Simulation summary

compound	space group	system	method	remark	result
NiSi	Pnma	P hopping between interstitial positions, at rest P takes a site of Ni and pushes that atom out, at the highest saddle for diffusion within the (001) plane, P next to 4 Ni and 2 Si, host Ni displaced off the lattice sites	DFT-r2SCAN	-	lower vibrational energy ħω of P perpendicular to the migration path (host atoms fixed) 44 meV; upper local-mode energy ħω_⊥ of phosphorus transverse to the path (frozen host) 51 meV
ScAl3	Pm-3m	one P atom captured by the Sc monovacancy, P adjacent to 8 Al and 1 Sc	DFT-r2SCAN	-	lowest of the three local vibrational mode energies of P (host atoms fixed) 27 meV; second-lowest of the three local vibrational mode energies of P (host atoms fixed) 34 meV; highest P vibrational frequency ħω in the rigid-lattice approximation 34 meV
Rh	Fm-3m	P bound to a monovacancy, nearest neighbors of P: 12 Rh	DFT-r2SCAN	it has a very soft mode at the vacancy, so its vibrations are rough	lowest of the three local vibrational mode energies of P (host atoms fixed) 5 meV; second-lowest of the three local vibrational mode energies of P (host atoms fixed) 5 meV; highest P vibrational frequency ħω in the rigid-lattice approximation 5 meV